Simulation summary

decomposition of surface-bound CHNH to surface-bound CNH and hydrogen adatom on Ru(10-11); RPBE//rev-vdW-DF2 (remark: not checked against measurements); reaction energy (each species adsorbed separately) -0.02 eV
elementary step Mo(CH3)Cl* + * → MoCl* + CH3* on Mo(321); rev-vdW-DF2 (remark: this method puts whole depositions too far uphill); reaction energy (each species adsorbed separately) -0.39 eV